Simulation summary

Q³ α-cristobalite SiO$_{2}$(101) surface (4.9 SiOH nm⁻²), band of the O-H stretch of weakly hydrogen-bonded OH bonded to Si (the lower in wavenumber of 2 such; one mode per cell) at the reacting site after the step O-H* + HfCp2Me2 → O-Hf(C5H5)2Me* + CH4, 1.6 nm² surface cell by PBEsol (remark: not checked against measurements; the product may have lower forms; rough, from few k-points) => infrared intensity (per cell, summed over both in-plane directions) 1300 km/mol